{"compound": "trigonal ZnMgSi₂O₆", "space_group": "P3m1", "system": "fixed CdZnSi₂O₆ cell", "method": "HSE06", "calculated band-gap energy [eV]": 2.4}
{"compound": "Cs2HAuBr6", "space_group": "I4/mmm", "system": "on the lattice of Cs2HAuI6", "method": "HSE12", "calculated band-gap energy [eV]": 2.5}